First-principles data

Task: estimate the HSE06-D3(BJ)//r2SCAN+rVV10 result for the reaction Hf* + F* + H2(g) → HfH* + HF(g) at a top Hf atom (originally bonded to 5 F and 1 O) on amorphous HfO2 film surface carrying 6.7 fluorine atoms per nm² (in-plane supercell area: 1.19 nm2) (remark: not checked against measurements; one patch of a glass that a learned potential made; the surface is metastable, as it has a lower form).
Answer: ΔE_rxn for the ligand-uptake step 1.88 eV

Q: What does ωB97M-V//r2SCAN+rVV10 give for the reaction Ga* + TMEDA(g) → Ga(TMEDA)* (TMEDA = tetramethylethylenediamine) at a top Ga atom (originally bonded to 3 F and 2 O) on β-Ga2O3(010) slab with a fluorinated surface holding 11.6 F per nm² (in-plane supercell area: 1.37 nm2) (remark: not checked against measurements; the surface is metastable, as it has a lower form)?
A: The ΔE_rxn for the ligand-uptake step is -2.88 eV.

Task: estimate the RPBE//r2SCAN+rVV10 result for the reaction Zn(hfac)* + F* + Hhfac(g) → Zn(hfac)2* + HF(g) at the added Zn atom (originally bonded to 5 F) on ZnF2(110) with a single extra ZnF2 formula unit (in-plane supercell area: 1.65 nm2) (remark: not checked against measurements).
Answer: ΔE_rxn for the ligand-uptake step 0.99 eV

Task: estimate the rev-vdW-DF2//r2SCAN+rVV10 result for the reaction Hf(PMe3)* + PMe3(g) → Hf(PMe3)2* at a top Hf atom (originally bonded to 6 F) on HfF4(100) facet (in-plane supercell area: 1.52 nm2) (remark: not checked against measurements; a state may be metastable).
Answer: ΔE_rxn for the ligand-uptake step -0.15 eV

Task: estimate the ωB97M-V//r2SCAN+rVV10 result for the reaction Zr* + F* + CH4(g) → Zr(CH3)* + HF(g) at the added Zr atom (originally bonded to 6 F) on β-ZrF4(100) with one ZrF4 adunit (in-plane supercell area: 1.54 nm2) (remark: not checked against measurements).
Answer: ΔE_rxn for the ligand-uptake step 2.38 eV

Task: estimate the rev-vdW-DF2//r2SCAN+rVV10 result for the reaction Zn(OiPr)* + iPrOH(g) → Zn(OiPr)2* + H* (on O) at a top Zn atom (originally bonded to 3 O) on ZnO(10-10) (wurtzite, P6_3mc, bare surface) (in-plane supercell area: 1.34 nm2) (remark: not checked against measurements).
Answer: ΔE_rxn for the ligand-uptake step -1.41 eV

Task: estimate the r2SCAN+rVV10 result for the reaction Al* + F* + Hhfac(g) → Al(hfac)* + HF(g) at a top Al atom (originally bonded to 2 O and 2 F) on amorphous Al2O3 with 7.2 F per nm² (1.11 nm² cell) (remark: not checked against measurements; one patch of a glass that a learned potential made; the surface is metastable, as it has a lower form).
Answer: ΔE_rxn for the ligand-uptake step -0.64 eV

Task: estimate the RPBE//r2SCAN+rVV10 result for the reaction AlCl2* + F* + HCl(g) → AlCl3* + HF(g) at a top Al atom (originally bonded to 5 F) on α-AlF3(01-12) (CN = 5 site) (in-plane supercell area: 1.92 nm2) (remark: not checked against measurements; a state may be metastable).
Answer: ΔE_rxn for the ligand-uptake step 0.68 eV

Q: What does HSE06-D3(BJ)//r2SCAN+rVV10 give for the reaction HfH* + F* + SiH4(g) → HfH2* + SiH3F(g) at a top Hf atom (originally bonded to 6 F) on amorphous HfF4 (in-plane supercell area: 1.39 nm2) (remark: not checked against measurements; one site of one small amorphous model)?
A: The ΔE_rxn for the ligand-uptake step is 0.56 eV.

Task: estimate the r2SCAN+rVV10 result for the reaction In* + F* + C2H6(g) → In(C2H5)* + HF(g) at a top In atom (originally bonded to 3 O and 3 F) on fluorine-terminated bixbyite-type In2O3(111) with a F surface density of 3.4 nm⁻² (in-plane supercell area: 1.78 nm2) (remark: not checked against measurements; a state may be metastable).
Answer: ΔE_rxn for the ligand-uptake step 2.08 eV

Q: What does rev-vdW-DF2//r2SCAN+rVV10 give for the reaction Y* + F* + CH4(g) → Y(CH3)* + HF(g) at a top Y atom (originally bonded to 8 F) on YF3(010) facet (in-plane supercell area: 1.66 nm2) (remark: not checked against measurements)?
A: The ΔE_rxn for the ligand-uptake step is 2.87 eV.